With MACE-MPA-0 (machine-learned potential), we obtain for Zr2RuCo3 in R-3m a bulk elastic modulus of 172 GPa.
With TPSSh, we obtain for SbBr3 in P-1 (at 1 GPa) a calculated energy band gap of 2.65 eV.
With r²SCAN, we obtain for calcite CaCO3 in R-3c (at 8 GPa) a calculated energy band gap of 5.82 eV.
With r²SCAN, we obtain for CaLaPt in Cmcm an atomic volume of 31.4 A^3/atom.
Calculations on CaZnN in P4_2/mmc with r²SCAN yield a crystal density of 4.057 g/cm3, an average distance from each atom to its closest neighbor of 2.119 angstrom, an a of 3.817 angstrom, a cell parameter along the c axis of 6.714 angstrom and a mean distance between the zinc site and the 2 closest atoms of 1.908 angstrom.
With r2SCAN+D3(BJ)-ATM, we obtain for RbBiO2 in C2/c an average high-frequency dielectric constant of 3.713 and a n_avg (long-wavelength limit, mean over directions) of 1.927.
With PET-OMat-S (machine-learned potential), we obtain for ZnCu7 in Fm-3m a bulk elastic modulus of 135 GPa.
With PET-OMat-S (machine-learned potential), we obtain for Sr2Pt3Sn in R-3m a formation energy of -0.82 eV per atom.
Calculations on KLaTi2O6 in C2/m (+1% uniaxial strain along [010]) with r²SCAN (remark: without LO-TO splitting) yield a maximum zone-center phonon frequency (no LO-TO splitting) of 836 1/cm.
With HSE06, we obtain for disodium hexafluorotitanate in P-31m a calculated energy band gap of 7.26 eV.
Calculations on HfPt2S5Se in P3m1 with TM yield a calculated energy band gap of 0.50 eV.
With HSE06, we obtain for AgYAl in P6_3/mmc a bulk elastic modulus of 75 GPa.
With PET-MAD-S 1.6 (machine-learned potential), we obtain for SrCu4Ag in F-43m an atomic volume of 16.0 A^3/atom.
Calculations on Nb2MoZn in P4/mmm with BEEF-vdW (remark: without LO-TO splitting) yield a maximum zone-center phonon frequency (no LO-TO splitting) of 246 1/cm.
With r²SCAN, we obtain for BaAsH in R3m a crystal density of 4.479 g/cm3, an average distance from each atom to its closest neighbor of 1.999 angstrom, an a of 5.021 angstrom, a cell parameter along the c axis of 10.86 angstrom and a mean radius of the first coordination shell around the arsenic site of 1.544 angstrom.
Calculations on Li2CaTiO4 in I-42m with HSE06 yield a calculated energy band gap of 6.37 eV.